We ran HSE03 on Ti2GaCuSe6 (P4/mmm) and found that its calculated band gap is 0.00 eV. When Li7InO4 (C2/m) is calculated with SevenNet-l3i5 (machine-learned potential), the volume is 13.3 Å³ per atom.